Computed values

Calculations on the ring-opening step cyclo[CCCHCHCHCH]* -> CHCHCHCHCC* on the Mo(111) surface with r2SCAN+rVV10//rev-vdW-DF2 (remark: not checked against measurements) yield a reaction energy at infinite separation of the adsorbed species of -0.32 eV. Calculations on the reaction Mo((CH3)3CN)(NH3)* → Mo((CH3)3CNH)(NH2)* on Mo/N-terminated β-Mo2N(001) with r2SCAN+rVV10//rev-vdW-DF2 (remark: this method puts whole depositions too far uphill; the program warned about an electronic state) yield a reaction energy at infinite separation of the adsorbed species of -0.98 eV.